DFT results

r²SCAN + transition-state theory with a kT/h prefactor gives a C dangling bond (backed by three C, a C on a Si site of the top layer) near the interface of SiO2 on the polar faces of 4H-SiC (model 4) (0.9 Å into the 4H-SiC from interface 1, the Si face, (0001), of 4H-SiC against SiO2, total charge 0, reaction: C-H → bare C + H in a nearby bond) (remark: one path at one site in one model; the products have a lower arrangement; the same calculation in HSE06 missed its lab check) a common logarithm of the zero-point-corrected back-reaction rate in s⁻¹ at 125 °C of 0.4 and a common logarithm of the zero-point-corrected back-reaction rate in s⁻¹ at 400 °C of 5.7. harmonic transition-state theory on optB88-vdW//rev-vdW-DF2 predicts that the elementary step ZnI$_2$* + * → ZnI* + I* on Mo(110) (remark: the same calculation in rev-vdW-DF2 missed its lab check on barriers; the barrier may be far too high, as the path may not begin at the reactant's lowest pose; the path may not begin at the reactant's pose; no saddle, as the path falls straight to the products) has a log10 of the reactive sticking probability at 300 °C of 0.0.